[r²SCAN+rVV10] free-standing SnO2 in the rutile structure (P42/mnm, (100) slab, thickness = 5 cation layers), bare (remark: not checked against measurements): ⟨q_Bader⟩ of cations in cation layer 1 (surface layer = 1, average of both faces) = 2.45 e, ⟨q_Bader⟩ of cations in cation layer 2 (surface layer = 1, average of both faces) = 2.59 e, ⟨q_Bader⟩ of cations in cation layer 3 (surface layer = 1, average of both faces) = 2.60 e
[r²SCAN-D4/SMD//B3LYP-D4 with 12 explicit outer waters] complexation of aqueous [Ge(OH)4] by C2H4O3 to form [Ge(C2H2O3)(OH)2(H2O)] with loss of H2O, ligand, in any protonation state: glycolate (remark: not checked against measurements, and ωB97M-V/SMD's mean absolute error on binding constants is 1.8 log units): log K at 25 °C = 4.1
[RPBE//r²SCAN+rVV10] amorphous AlF3, reaction Al(NMe2)* + F* + Ga(NMe2)3(g) → Al(NMe2)2* + GaF(NMe2)2(g) at a top Al atom (originally bonded to 5 F), 1.39 nm² cell (remark: not checked against measurements; one site of one small amorphous model): reaction energy of the ligand uptake step = 0.53 eV
[HSE06 hybrid DFT] indium gallium zinc oxide (InGaZnO4) in P2/m, monoclinic, Zn monovacancy (V_Zn), with its cations ordered, net spin 1 μB at charge +1 and 0 μB at charge 0 (remark: one charge is never the lowest (negative U)): (+/0) charge transition level above the VBM = 1.29 eV, donor ionization energy (+/0) = 1.73 eV
[RPBE ΔSCF on r²SCAN+rVV10 geometries] bare RuAl(110), surface Al atom (bonded to 6 Ru and 4 Al, and to Al of the adsorbate; 0.1 Å below the adsorbate-free surface's top heavy atom) beside intact adsorbed AlCl3, coverage 1.00 per nm² (remark: its lab check passed, but had no case like this; at best metastable, as a reacted form is lower): Al 2p3/2 binding energy shift relative to the substrate peak = 0.23 eV
[PBEsol on r²SCAN+rVV10 geometries] a vacancy of O at the 180° domain wall on (010) in polar orthorhombic (Pca21) HfO2, with the tetragonal pattern reversed and the polar layers in register, which is locally Pbca, charge +2, defect at (0.25, 0.25, 0.25) of the non-polar parent's cell, 4-fold O site, one defect per 53 Å² of wall (remark: not checked against measurements; uncorrected for its images' field, which can attract the wall): defect-to-DW binding energy (positive means attraction) = -0.003 eV, abs(ΔE) between the two domains = 0.000 eV
[PBE0-D3(BJ)] gas-phase reaction SnEtCl3 → SnEtCl2 + Cl: bond dissociation enthalpy, ΔH_298 = 360.0 kJ/mol, reaction entropy at 298 K and 1 bar = 136 J/(mol K)
[transition-state theory on ωB97M-V//r²SCAN+rVV10] hydrogen-covered germanium (001)-2×1 surface with its in-plane lattice parameter changed by −1.5%, reaction H* + H* → H2(g) (recombinative desorption; both atoms leave one Ge atom) with both atoms from the first of two neighbouring top atoms that aren't dimerised (GeH-H and GeH-H), 2.48 nm² cell (remark: r2SCAN+rVV10 missed its lab check on barriers): log10(k/s⁻¹) at 300 °C = -1.8, log10(k/s⁻¹) at 400 °C = 0.5, log10(k/s⁻¹) at 500 °C = 2.2